LDA run on cubic NTi3Zn2 [P4132], (001)-oriented surface, 10.1 Å film finished: D(E) averaged from about 0.2 eV below to about 0.2 eV above EF = 1.074 states/eV per atom
r²SCAN run on IrB3 [P63/mmc] finished: D(E) averaged from about 0.2 eV below to about 0.2 eV above EF = 0.379 states/eV per atom
vdW-DF run on hexagonal LaNi4Sn2Y [P-6m2], (11-20)-oriented surface, 8.7 Å film finished: D(E) averaged from about 0.2 eV below to about 0.2 eV above EF = 0.753 states/eV per atom
HSE06 run on Ca2Pd2Bi, (100) film, about 8 Å thick (on the ordered crystal's own axes), with Sr for the outermost Ca (remark: doubtful) finished: D(E) averaged from about 0.2 eV below to about 0.2 eV above EF = 0.264 states/eV per atom
r²SCAN run on tetragonal BLaNPt [P4/nmm], (100)-oriented surface, 3.8 Å film finished: D(E) averaged from about 0.2 eV below to about 0.2 eV above EF = 0.513 states/eV per atom
r²SCAN run on Au4Cu5Zn [C2/m] finished: D(E) averaged from about 0.2 eV below to about 0.2 eV above EF = 0.273 states/eV per atom
WC run on orthorhombic CoFe2Mn2 [Fmmm] finished: D(E) averaged from about 0.2 eV below to about 0.2 eV above EF = 1.462 states/eV per atom, spin polarisation near the Fermi level = 22.49 %, largest atomic spin magnetic moment = 2.041 μ_B
vdW-DF2 run on CuZnOS [P3m1] finished: D(E) averaged from about 0.2 eV below to about 0.2 eV above EF = 0.436 states/eV per atom, avg. Fermi velocity vF = 3.442 10⁵ m/s
optPBE-vdW run on hexagonal AlSb2Sr6 [P-62m], (10-10)-oriented surface, 22.4 Å film finished: D(E) averaged from about 0.2 eV below to about 0.2 eV above EF = 0.659 states/eV per atom
PBEsol run on rhombohedral Ag6Au7 [R-3m], (10-11)-oriented surface, 4.6 Å film (remark: doubtful: the k-mesh, or the interpolation on it, may be too coarse) finished: D(E) averaged from about 0.2 eV below to about 0.2 eV above EF = 0.249 states/eV per atom
SOGGA run on cubic CSb2Ti6 [Fm-3m], (111)-oriented surface, 19.1 Å film finished: D(E) averaged from about 0.2 eV below to about 0.2 eV above EF = 1.070 states/eV per atom
HISS run on tetragonal AlC2Hf [P4/mmm] finished: D(E) averaged from about 0.2 eV below to about 0.2 eV above EF = 0.487 states/eV per atom, avg. Fermi velocity vF = 5.092 10⁵ m/s
r2SCAN+D3(BJ) run on rhombohedral AlGa2La4 [R-3m], (10-11)-oriented surface, 13.3 Å film finished: D(E) averaged from about 0.2 eV below to about 0.2 eV above EF = 0.751 states/eV per atom
r²SCAN run on YbPb3 [Pm-3m], (111) surface, 8.3 Å film (remark: doubtful) finished: D(E) averaged from about 0.2 eV below to about 0.2 eV above EF = 0.781 states/eV per atom
HSE06 run on Ag2Al4La3, (001)-oriented film, about 8 Å thick (on the ordered crystal's own axes), with Zn for the outermost Al finished: D(E) averaged from about 0.2 eV below to about 0.2 eV above EF = 0.617 states/eV per atom
r²SCAN run on tetragonal CaIrNiP2 [I-4m2], (100)-oriented surface, 5.9 Å film finished: D(E) averaged from about 0.2 eV below to about 0.2 eV above EF = 0.501 states/eV per atom
HSE06 run on hexagonal NScSnTi [P63mc], (10-10)-oriented surface, 13.7 Å film finished: D(E) averaged from about 0.2 eV below to about 0.2 eV above EF = 0.408 states/eV per atom
r2SCAN+SOC run on Zr2Si [P-62m], (10-10) surface, 19.0 Å film finished: D(E) averaged from about 0.2 eV below to about 0.2 eV above EF = 0.746 states/eV per atom
r²SCAN run on tetragonal FeNbRu2 [P4/mmm], (110)-oriented surface, 6.6 Å film finished: D(E) averaged from about 0.2 eV below to about 0.2 eV above EF = 0.854 states/eV per atom, spin polarisation near the Fermi level = 7.79 %, largest atomic spin magnetic moment = 3.377 μ_B
r2SCAN+D3(BJ)-ATM run on Mg4GaSn [P4/mmm], (101) surface, 3.8 Å film finished: D(E) averaged from about 0.2 eV below to about 0.2 eV above EF = 0.543 states/eV per atom
HSE03 run on Hf2S3 [C2/m], (010) surface, 21.2 Å film finished: D(E) averaged from about 0.2 eV below to about 0.2 eV above EF = 0.286 states/eV per atom
r²SCAN run on Hf2Ti3CN4 [I4mm], (110) surface, 8.7 Å film finished: D(E) averaged from about 0.2 eV below to about 0.2 eV above EF = 0.338 states/eV per atom
mTASK run on monoclinic Ga4Pt2Y3 [C2/m], (001)-oriented surface, 15.4 Å film finished: D(E) averaged from about 0.2 eV below to about 0.2 eV above EF = 0.430 states/eV per atom
HSE06 run on HfPd2Sn, (110) film, about 9 Å thick, with Zr for the outermost Hf finished: D(E) averaged from about 0.2 eV below to about 0.2 eV above EF = 0.441 states/eV per atom
WC run on Ag8Sb [I4/mmm], (100) surface, 8.7 Å film finished: D(E) averaged from about 0.2 eV below to about 0.2 eV above EF = 0.272 states/eV per atom
BLYP run on tetragonal InSe4Y5 [I4/m] finished: D(E) averaged from about 0.2 eV below to about 0.2 eV above EF = 0.393 states/eV per atom
BEEF-vdW run on LaAlSi2 [P-3m1] finished: D(E) averaged from about 0.2 eV below to about 0.2 eV above EF = 0.324 states/eV per atom
PBEsol run on cubic PuRh3 [Pm-3m] finished: D(E) averaged from about 0.2 eV below to about 0.2 eV above EF = 4.258 states/eV per atom, avg. Fermi velocity vF = 1.042 10⁵ m/s
optB88-vdW run on cubic Br6Cs2Tc [Fm-3m], (110)-oriented surface, 11.1 Å film finished: D(E) averaged from about 0.2 eV below to about 0.2 eV above EF = 1.605 states/eV per atom
r²SCAN run on Ag2RuSc3, (110)-oriented film, about 9 Å thick (on the ordered crystal's own axes), with Cd for the outermost Ag finished: D(E) averaged from about 0.2 eV below to about 0.2 eV above EF = 0.793 states/eV per atom
r²SCAN run on TaTi2C3 [P-3m1], (10-10) surface, 10.7 Å film finished: D(E) averaged from about 0.2 eV below to about 0.2 eV above EF = 0.255 states/eV per atom
r²SCAN run on hexagonal FeMnSi [P-62m], (10-10)-oriented surface, 16.4 Å film finished: D(E) averaged from about 0.2 eV below to about 0.2 eV above EF = 0.555 states/eV per atom, spin polarisation near the Fermi level = -44.47 %, largest atomic spin magnetic moment = 3.687 μ_B